Calculated properties

Mg4Zn3O7 (I4/mmm, No. 139) by PET-OMat-S (machine-learned potential) => elastic stiffness constant C44 106.2 GPa, Poisson's ratio νH in the Hill approximation 0.267, longitudinal sound speed in the polycrystalline material 7.484 km s⁻¹, polycrystalline shear wave velocity 4.222 km s⁻¹, ΘD (elastic) 651.2 K
VRuAgAu (Pmmm, No. 47) by PBEsol+DMFT => calculated E_gap 0.0 eV
CSi7 (R3, No. 146) by PET-OMat-S (machine-learned potential) => volume per atom 16 A^3/atom
Ta5Fe (Cmmm, No. 65) by HISS => volume per atom 17 A^3/atom
Ca4Ag (I4/m, No. 87) by PET-OMAD-S (machine-learned potential) => elastic stiffness constant C44 11.61 GPa, Poisson's ratio νH in the Hill approximation 0.271, longitudinal sound speed in the polycrystalline material 3.867 km s⁻¹, polycrystalline shear wave velocity 2.168 km s⁻¹, ΘD (elastic) 222.0 K
AuAsO2 (P2_1/m, No. 11) by DFT-HSE06 => calculated direct gap Eg,dir 2.756 eV
InAl4P3As2 (Imm2), -3.6% biaxial strain in the (001) plane, other dimensions held by DFT-r2SCAN => lowest optical phonon frequency at Γ (imaginary shown as negative) 62.38 cm^-1
Cd2WMoN4 (P-6m2, No. 187), with the lattice vectors of Zn2WMoN4 by DFT-HSE06 => calculated direct gap Eg,dir 2.208 eV
Rb2CuAuC4 (Pmmm, No. 47), at 1 gigapascals by Hartree-Fock+SOC => volume per atom 28 A^3/atom
K2NaVO8 (I-42m) by DFT-PBEsol => volume per atom 13 A^3/atom
Mg5Ag (R32, No. 155) by HISS => calculated E_gap 0.0 eV
CdZn7S6Se2 (P3m1, No. 156) by DFT-r2SCAN => lattice constant a 3.893 Å, unit cell dimension c 25.64 Å, mass density 4.542 g/cc, average nearest-neighbour interatomic distance 2.358 Å